Simulation summary

WS2 (tungsten disulphide), 2D sheet / LAK / ionization energy: 5.87 eV
HfSeTe, 2D sheet / PBE / ionization energy: 4.87 eV
Ge2Sb2S5, 2D sheet / r²SCAN / ionization energy: 5.54 eV
GeBiSbS4, 2D sheet, +4% uniaxial strain in its plane, at right angles to a shortest lattice vector / r²SCAN (remark: doubtful: the k-points may have missed a band edge, or a crossing of bands) / ionization energy: 6.36 eV
AsSbSTe2, sheet, +1.5% biaxial strain in its plane / PBE+D3(BJ) (remark: doubtful) / ionization energy: 6.03 eV
GeSb2S4, sheet / PBE (remark: doubtful) / ionization energy: 6.04 eV
BN, sheet / PBEsol / ionization energy: 5.89 eV
HfSSe, 2D sheet / r²SCAN (remark: doubtful) / ionization energy: 5.96 eV
GeCrTe3, 2D sheet, +0.8% biaxial strain in its plane / PBEsol / ionization energy: 4.98 eV
ZrSSe, 2D sheet, +3% biaxial strain in its plane / PBEsol (remark: doubtful) / ionization energy: 5.96 eV
ordered MoS1.5Se0.5, 2D sheet / LDA+SOC (remark: doubtful) / ionization energy: 5.71 eV
BiScTe3, 2D sheet / PBE (remark: doubtful) / ionization energy: 4.83 eV
BaPbSn2F8, 2D sheet, -1.5% biaxial strain in its plane / PBE+D3(BJ) / ionization energy: 6.03 eV
GaTe (gallium(II) telluride), 2D sheet / PBE+D3(BJ) / ionization energy: 5.32 eV
BiPSeTe2, 2D sheet / PBE / ionization energy: 5.05 eV
Sc2SeTe2, sheet, +2% uniaxial strain in its plane, at right angles to a shortest lattice vector / r²SCAN / ionization energy: 5.69 eV
ordered Hf0.5Zr0.5Se3, 2D sheet / LDA+SOC (remark: doubtful) / ionization energy: 5.29 eV
InCl (indium monochloride), 2D sheet, on the lattice of InBr / HSE06@PBE / ionization energy: 6.04 eV
HfZrO3Te, 2D sheet, +1% uniaxial strain along a shortest lattice vector / PBE (remark: doubtful) / ionization energy: 5.08 eV
Sn2SbPCl2, 2D sheet / r²SCAN (remark: doubtful) / ionization energy: 5.39 eV
ordered Ge0.25Sn0.75O, 2D sheet / rVV10 / ionization energy: 5.32 eV
HfSnS4, 2D sheet / PBEsol / ionization energy: 6.90 eV
HfS2 (hafnium disulphide), 2D sheet, +1.5% biaxial strain in its plane / PBEsol / ionization energy: 6.42 eV
MoTe2 (molybdenum(IV) telluride), 2D sheet / PBE / ionization energy: 4.84 eV